{"formula": "orthorhombic K2SnO2", "sg": "P212121, No. 19", "xc": "DFT-r2SCAN", "magnetic moment [μB/atom]": 0.00}
{"formula": "monoclinic Ni9Zn2B8", "sg": "C2/m, No. 12", "xc": "DFT-r2SCAN", "magnetic moment [μB/atom]": 0.00}
{"formula": "orthorhombic YTi6Rh3", "sg": "Cmcm, No. 63", "xc": "DFT-r2SCAN", "magnetic moment [μB/atom]": 0.00}
{"formula": "Mg3Te2I2", "sg": "P-4m2", "xc": "r2SCAN+rVV10", "magnetic moment [μB/atom]": 0.00}
{"formula": "KLu2AgS4", "sg": "R3m", "xc": "DFT-r2SCAN", "magnetic moment [μB/atom]": 0.00}
{"formula": "tetragonal ScZrF7", "sg": "P42nm, No. 102", "xc": "DFT-r2SCAN", "magnetic moment [μB/atom]": 0.00}
{"formula": "monoclinic RbKZrO3", "sg": "Cc, No. 9", "xc": "r2SCAN+rVV10", "magnetic moment [μB/atom]": 0.00}
{"formula": "hexagonal Ba2Cu3Si", "sg": "P6/mmm, No. 191", "xc": "DFT-r2SCAN", "magnetic moment [μB/atom]": 0.00}
{"formula": "tetragonal Ti2NiSn", "sg": "P-4m2, No. 115", "xc": "DFT-r2SCAN", "remark": "the magnetic order is undecided", "magnetic moment [μB/atom]": 0.10}
{"formula": "LaIr", "sg": "Cmcm", "xc": "r2SCAN+rVV10", "magnetic moment [μB/atom]": 0.00}
{"formula": "orthorhombic SrHg2F6", "sg": "Immm, No. 71", "xc": "DFT-r2SCAN", "magnetic moment [μB/atom]": 0.00}
{"formula": "hexagonal KLiSiF6", "sg": "P63mc, No. 186", "xc": "DFT-r2SCAN", "magnetic moment [μB/atom]": 0.00}
{"formula": "PbSbF5", "sg": "Pbcm", "xc": "DFT-r2SCAN", "magnetic moment [μB/atom]": 0.00}
{"formula": "cubic PdCu7", "sg": "Fm-3m, No. 225", "xc": "DFT-PBE", "magnetic moment [μB/atom]": 0.00}
{"formula": "cubic LuAuBi", "sg": "F-43m, No. 216", "xc": "r2SCAN+rVV10", "magnetic moment [μB/atom]": 0.00}
{"formula": "pyrite-type NiS2", "xc": "DFT-PBE", "magnetic moment [μB/atom]": 0.00}
{"formula": "rhombohedral KAuF6", "sg": "R-3m, No. 166", "xc": "r2SCAN+rVV10", "magnetic moment [μB/atom]": 0.00}
{"formula": "monoclinic Pt23Ag8Ge5", "sg": "C2, No. 5", "xc": "r2SCAN+rVV10", "magnetic moment [μB/atom]": 0.00}
{"formula": "tetragonal PuNi2Si2", "sg": "I4/mmm, No. 139", "xc": "DFT-r2SCAN", "magnetic moment [μB/atom]": 0.00}
{"formula": "hexagonal Ca2CuAsF2", "sg": "P63/mmc, No. 194", "xc": "DFT-r2SCAN", "magnetic moment [μB/atom]": 0.00}
{"formula": "triclinic Cu4AuSc5O10", "sg": "P-1, No. 2", "xc": "DFT-HSE06", "magnetic moment [μB/atom]": 0.00}
{"formula": "KNb2O4", "sg": "Pmm2", "xc": "DFT-r2SCAN", "magnetic moment [μB/atom]": 0.04}
{"formula": "rhombohedral RuSi51", "sg": "R3, No. 146", "xc": "DFT-r2SCAN", "magnetic moment [μB/atom]": 0.00}
{"formula": "Er2Ni2Pb", "sg": "Cmmm", "xc": "DFT-r2SCAN", "remark": "4f moments left out", "magnetic moment [μB/atom]": 0.00}
{"formula": "orthorhombic Cs2MgF4", "sg": "Pnma, No. 62", "xc": "DFT-r2SCAN", "magnetic moment [μB/atom]": 0.00}
{"formula": "monoclinic PbTiO4", "sg": "P21/c, No. 14", "xc": "DFT-r2SCAN", "magnetic moment [μB/atom]": 0.00}
{"formula": "MnBrCl", "sg": "P21/c", "xc": "r2SCAN+rVV10", "magnetic moment [μB/atom]": 0.00}
{"formula": "KAg2", "sg": "P63/mmc", "xc": "DFT-r2SCAN", "magnetic moment [μB/atom]": 0.00}
{"formula": "cubic SrAu", "sg": "Pm-3m, No. 221", "xc": "DFT-PBE", "magnetic moment [μB/atom]": 0.00}
{"formula": "triclinic Ir3Te4Se2", "sg": "P-1, No. 2", "xc": "DFT-r2SCAN", "magnetic moment [μB/atom]": 0.00}
{"formula": "orthorhombic Y2Zr3Pt3", "sg": "Cmcm, No. 63", "xc": "DFT-r2SCAN", "magnetic moment [μB/atom]": 0.00}
{"formula": "tetragonal PbSnTe2", "sg": "P4/nmm, No. 129", "xc": "r2SCAN+rVV10", "magnetic moment [μB/atom]": 0.00}